Calculated properties

Within r2SCAN with HSE06 band edges, TiIr$_{3}$/3C-SiC(001) (remark: this method failed its lab check) is found to have an electron barrier of 0.71 eV and a hole barrier of 1.51 eV. Within r2SCAN+rVV10, fluorite-type NiSi$_{2}$(111) on rhombohedral InGaZnO$_{4}$(11-20) is found to have a shortest distance across of 1.68 Å and an interface dipole of 0.57 eV. F_i at the SiO$_{2}$/Si$_{0.75}$Ge$_{0.25}$(001) heterointerface (1.66×10¹⁴ cm⁻²) was studied in DFT (r2SCAN) (remark: another sort of site lies lower; energies inside the insulator are largely the cost of charging the slab; a lone dopant may differ; an idealized interface; this method failed its lab check), where its energy relative to the main interface site (as an interstitial, in the interior of Si0.75Ge0.25) equals 1.57 eV, its energy relative to the main interface site (in place of O, in the interface) equals -0.26 eV, its energy relative to the main interface site (as an interstitial, in the interface) equals 0.00 eV, its energy relative to the main interface site (as an interstitial, in the interior of SiO2) equals 2.27 eV and its energy relative to the main interface site (in place of O, in the interior of SiO2) equals 0.81 eV. interfacial indium impurity on silicon lattice sites, Ti$_{5}$Si$_{3}$(10-11) on Si(001) (0.56×10¹⁴ cm⁻²) was studied in DFT (r2SCAN) (remark: another sort of site lies lower; an idealized interface; this method failed its lab check), where its shift of the electron barrier (doped less clean) equals 0.11 eV. Within r2SCAN with HSE06 band edges, TiGe$_{2}$/AlGaN$_{2}$(10-10) (remark: this method failed its lab check) is found to have an electron barrier of 1.15 eV and a hole barrier of 3.03 eV. Within DFT (r2SCAN), RuB2 on AlGaN2(0001) is found to have an interface energy of 1.61 J/m². pyrochlore La$_{2}$Zr$_{2}$O$_{7}$(110) on pyrochlore Ca$_{2}$Ta$_{2}$O$_{7}$(110) was studied in r2SCAN+rVV10, where its work of separation equals 3.10 J/m², its shortest distance across equals 1.96 Å and its interface dipole equals -1.04 eV. Within HSE06 + SOC, the interface of Hg$_{0.3125}$Mg$_{0.6875}$S$_{0.3125}$Se$_{0.6875}$ with Zn$_{0.625}$Hg$_{0.375}$Se grown on InP(001) is found to have an electron barrier from the first layer into the second of -0.411 eV, a hole barrier from the first layer into the second of -0.587 eV, a theoretical first layer's gap of 2.093 eV and a theoretical second layer's gap of 1.094 eV. the interface of Ga$_{0.375}$Al$_{0.625}$N with Ga$_{0.0625}$Al$_{0.9375}$N grown on AlN(0001) was studied in HSE06 + SOC, where its electron barrier from the first layer into the second equals 0.507 eV, its theoretical first layer's gap equals 4.692 eV and its theoretical second layer's gap equals 5.474 eV. Within r2SCAN with hybrid band edges, Dy$_{0.6}$Al$_{0.4}$O$_{1.5}$ on InP (remark: a learned potential made the glass; this method failed its lab check; 4f levels left out) is found to have an electron barrier of 2.722 eV and a hole barrier of 2.208 eV. PdZn on ZnO(0001) was studied in DFT (r2SCAN), where its interface energy equals 1.17 J/m². P-6m2 NbN(10-10) on F-43m BAs(110) was studied in r2SCAN+rVV10 (remark: this method failed a lab check: work of separation), where its work of separation equals 0.73 J/m². oP$_{10}$-CrB$_{4}$(100) on zinc-blende AlSb(110) was studied in r2SCAN+rVV10 (remark: this method failed a lab check: work of separation), where its work of separation equals 2.67 J/m². CoSn on HfSiO$_{4}$ was studied in DFT (r2SCAN) (remark: a learned potential made the glass), where its work function of the parted electrode equals 4.367 eV and its unrelaxed work of separation equals 0.194 J/m². Pbcn W2C(010) on Pa-3 SrN2O6(111) was studied in r2SCAN+rVV10, where its shortest distance across equals 1.75 Å and its interface dipole equals -1.14 eV. Within r2SCAN with HSE06 band edges, TcZr on ZrO$_{2}$ (remark: a learned potential made the glass; doubtful) is found to have a hole barrier of 4.049 eV.